First-principles data

crystal  symmetry  system  method  heat of formation [eV per atom]
Nb7Sn  I4/mmm  -  r²SCAN  -0.06
rhombohedral CdHfO3  R3  R3 order with 88% unlike pairs  MACE-MPA-0 (machine-learned potential)  -2.65